DFT results

The (010) surface of MnFe6Al5 (Cmmm) (6.0 Å film) was studied in HSE06, where its calculated E_gap equals 0.00 eV. Within HSE12s, a film, in (010) orientation, of Al2BAs3 (about 11 Å thick, orientation given in the ordered crystal's axes, with antimony in place of the outermost arsenic) is found to have a calculated E_gap of 0.00 eV. the InAgAu(110) surface (I4mm) (4.5 Å slab) was studied in HISS, where its calculated E_gap equals 0.00 eV. the V4SiSe8(001) surface (F-43m) (5.0 Å slab) was studied in PBEsol, where its calculated E_gap equals 0.00 eV. Within PBEsol+SOC, Fe3Ga2 (R-3m) is found to have a calculated E_gap of 0.00 eV. the Ni3Co4(0001) surface (P6_3/m) (4.0 Å slab) was studied in HSEsol, where its calculated E_gap equals 0.00 eV. Ag2Pd5La (I4/mmm) was studied in HSE06, where its calculated E_gap equals 0.00 eV. Within HSEsol, Tl2BeGeTe4 (I-42m) is found to have a calculated E_gap of 0.84 eV.